compound & symmetry & case & method & remark & result \\
\hline
H loss from Si3H8* to give SiH3SiH2SiH2* and H* on the Si-terminated (10-12) facet of NbSi2 already carrying 16.3 F adatoms per nm² & - & surface cell area 1.53 nm² & rev-vdW-DF2 & the layer has a lower arrangement that the search missed; the barrier may be far too high, as the path may not begin at the reactant's lowest pose; the surface itself rearranges; counts from the reactant's rearranged layer; the top may be too high, as its layer is in a higher form than the reactant's; may include a further rebuilding of the surface & d(Si–H) at the transition state for the bond being cleaved 2.12 Å; magnitude of the imaginary frequency at the transition state in the rigid-slab approximation 535 1/cm; net QTAIM charge on the adsorbate in the transition state -0.03 e; zero-point energy contribution to the forward activation barrier -0.05 eV \\
gas-phase protolysis of SiCl2(CH3)(N(CH3)2) by HCl to SiCl3N(CH3)2 + CH4 & - & - & r²SCAN-D4//ωB97X-D3(BJ) & - & enthalpy change of the reaction at 298 K -85.2 kJ mol⁻¹ \\
V2AlC & P63/mmc & Pd on V's site & RPBE on r²SCAN geometries & not checked against measurements & dissolution energy of Pd with elemental bulk Pd and V as reference states 1.89 eV \\
HfN/Ga0.67Sc0.33N/HfN stack in short circuit ((0001)-oriented wurtzite film, Hf-terminated (111) electrodes) & - & thickness: 8 cation planes, alloy ordering: zigzag chains of the minority cation, electrodes: B1 HfN strained to the film, domain state: single & r²SCAN+rVV10 & not checked against measurements; an interface reacted; sensitive to the k-mesh & D at the film center 115.7 μC/cm² \\
Si-C bond-breaking step in wet etching of low-k SiCOH (modeled by the Si(OSiH3)2(OH)-CH3 cluster) by aqueous NH2O⁻ & - & 1 M etchant, 3 more waters treated explicitly, associative channel & r²SCAN-D4/SMD//B3LYP-D4 & this method missed its lab check; the change with temperature is unreliable; B3LYP-D4 and ωB97M-V disagree, so the saddle may be misplaced & log10(k_Eyring/s⁻¹) per bond at 80 °C with 1 mol/L etchant -7.8 \\
cubic Ir & No. 225 & brittle cleavage along a (111) sheet of Ni solutes occupying Ir lattice sites, Ni coverage 3.91 atoms nm⁻² or 1 per 4 primitive 1×1 cells of the plane, no net cell charge, cut through a 2.22 Å interlayer gap, Ni embedded in the bulk before separation & r²SCAN & r2SCAN probably overstates the clean faces' magnetism & QTAIM atomic charge q(Ni) 0.46 e; shortest Ni-Ir interatomic distance 2.696 Å; Ni site moment, m(Ni) 1.07 μ_B; length increase ΔL perpendicular to the sheet -0.03 Å \\
cubic GaN & No. 216 & tensile loading in the [100] direction, uniaxial stress state & r²SCAN & on a k-mesh that may miss the band edges & computed band gap at 12.5% tensile strain 1.37 eV; computed band gap at 15% tensile strain 1.14 eV; computed band gap at 17.5% tensile strain 0.89 eV; computed band gap at 20% tensile strain 0.62 eV; computed band gap at 22.5% tensile strain 0.31 eV; computed band gap at 25% tensile strain 0.00 eV \\
addition WOF4(g) + Si2H6(g) → W(SiH3O)(SiH3)F4(g) & - & - & CCSD(T)//ωB97X-D3(BJ) & not checked against measurements & enthalpy change of the reaction at 298 K 20.3 kJ mol⁻¹ \\
In-Ga-Zn oxide (amorphous, 2:1:1 metal atomic ratio) & - & O atom (bonded to 2 In, 1 Ga and 1 Zn; 3.50 Å from the defect) at interstitial H (charge -1; as H on metal; nearest metals In at 1.8 Å, In at 2.1 Å, In at 2.8 Å, Ga at 3.1 Å and In at 3.2 Å) & LAK on r²SCAN geometries & such values missed their lab check; a learned potential made the glass; usually not the lowest form at this charge & C_Q(¹⁷O) 1.60 MHz \\
cubic C & No. 227 & substitutional Na impurity, charge -2, spin 1/2, about C3v symmetry, nucleus: C with 4 C at 1.47 to 1.56 Å and 1 Na at 2.46 Å, 1.47 Å from the atom with the most spin, mean of 3 alike & PBEsol on HSE06 geometries & not a gapped ground state in this method & ¹³C Fermi contact term a -8.99 MHz; ¹³C anisotropic hyperfine parameter b (A∥ = a + 2b) -0.74 MHz; site spin magnetisation (Voronoi-cell integration) 0.003 electrons \\
amorphous In-Zn-O with In:Zn = 5:1 & - & Zn atom (bonded to 4 O; 3.07 Å from the defect) at interstitial H (charge -1; as H on metal; nearest metals Zn at 1.7 Å, In at 2.2 Å, In at 2.4 Å, Zn at 3.1 Å and In at 3.1 Å) & r²SCAN & such values missed their lab check; a learned potential made the glass; usually not the lowest form at this charge; includes a lasting rearrangement of the glass & ⁶⁷Zn quadrupole coupling constant (C_Q) 27.7 MHz; EFG asymmetry parameter η 0.51 \\
tetragonal Zr2Si & No. 140 & random substitution of zirconium by silicon, mean over directions with stationary atoms, defect-to-lattice-site ratio 6.2:100, or 9% of the zirconium positions & r²SCAN + Kubo-Greenwood on PBEsol geometries & - & residual resistivity ρ0 116 μΩ·cm; specific residual resistivity of the defects ρ0/c 19 μΩ cm per % of sites \\